When Sn silicate Si-O scission by F⁻(aq) (cluster model SiF<sub>3</sub>-OSn(OH)<sub>3</sub>) (3 further explicit waters, etchant at 1 mol/L, associative path) is calculated with r2SCAN-D4/SMD//B3LYP-D4 (remark: this method missed its lab check; includes the metal's uptake of water; the metal may hold too few waters; forms with a further bridge, which can be much lower, were left out), the Gibbs free energy of association of the separated reactants into the reactant complex at 25 °C is -59.4 kJ/mol, the Gibbs free energy of the first transition state (Si-F bond formation) relative to the separated reactants at 25 °C is -47.3 kJ/mol, the free energy of intermediate 1 (adduct) at 25 °C with respect to the separated reactants is -65.2 kJ/mol, the free energy at 25 °C of the second activated complex (2 hydrogen transfers) relative to the sum of the individual reactant free energies is -49.6 kJ/mol, the G<sub>rel</sub> of intermediate 2 (adduct, 25 °C, reference: reactants at infinite separation) is -63.0 kJ/mol and the ΔG(TS3, Si–O formation) vs. separated reactants at 25 °C is -44.6 kJ/mol.
We ran ωB97M-V/C-PCM//B3LYP-D4 on the aqueous-phase oxidation of Zn(OH)(H<sub>2</sub>O)<sub>2</sub>-SH (a model cluster for ZnS) with Br<sub>2</sub> at the Zn-S bond (3 further explicit waters, etchant at 1 mol/L, multistep oxidation) (remark: this method missed its lab check; includes the metal's uptake of water; the metal may hold too few waters) and found that its Gibbs free energy of association of the separated reactants into the reactant complex at 25 °C is -3.8 kJ/mol, its Gibbs free energy of the first transition state (S-Br bond formation) relative to the separated reactants at 25 °C is -1.7 kJ/mol, its G<sub>rel</sub>(INT1), separated-reactant reference, intact bond and no new group other than water on the metal, 25 °C is -35.9 kJ/mol, its relative Gibbs free energy of intermediate 2 vs. separated reactants, target bond still intact, no new ligand other than water on the metal after oxidant cleavage, at 25 °C is -151.0 kJ/mol, its Gibbs energy of the third intermediate relative to the separated reactants (with the bond whole and a new group other than water on the metal after the oxidant has split, 25 °C) is -175.2 kJ/mol and its TS4 Gibbs energy ΔG referenced to the separate reactants at 25 °C (Zn–S bond rupture) is -128.7 kJ/mol.
We ran LC-ωPBE-D3(BJ)/SMD//B3LYP-D4 on Cd–S bond cleavage in Cd(OH)(H<sub>2</sub>O)<sub>2</sub>-SH (a cluster model of CdS) by HF in aqueous solution (3 further explicit waters, etchant at 1 mol/L, a path on which the metal first binds the new group) (remark: this method missed its lab check; includes the metal's uptake of water; the metal may hold too few waters) and found that its Gibbs free energy of association of the separated reactants into the reactant complex at 25 °C is -36.7 kJ/mol, its Gibbs free energy of the first transition state (Cd-F bond formation) relative to the separated reactants at 25 °C is -24.6 kJ/mol, its Gibbs free energy change from the separated reactants to the bond-intact intermediate bearing a new non-water ligand on the metal center at 25 °C is -35.7 kJ/mol, its free energy of the second transition state (Cd–S bond breaking) relative to the isolated reactants at 25 °C is 27.1 kJ/mol and its ΔG(separated reactants → product complex) at 25 °C is 16.8 kJ/mol.
We ran ωB97M-V/C-PCM//B3LYP-D4 on Si–Si acid hydrolysis of SiH<sub>2</sub>F-SiH<sub>3</sub> (silicon cluster model, aqueous, with H<sub>3</sub>O⁺) (3 further explicit waters, etchant at 1 mol/L, associative path) (remark: this method missed its lab check; probably too high, as the hydronium must stay beside the bond) and found that its Gibbs free energy of association of the separated reactants into the reactant complex at 25 °C is 42.8 kJ/mol, its G<sub>rel</sub> of the intermediate (adduct, 25 °C, separated reactants as reference) is 60.6 kJ/mol, its Gibbs energy at 25 °C of the second activated complex (Si–Si bond scission and 2 hydrogen transfers) taking the separated reactants as zero is 176.9 kJ/mol and its ΔG(separated reactants → product complex) at 25 °C is -56.6 kJ/mol.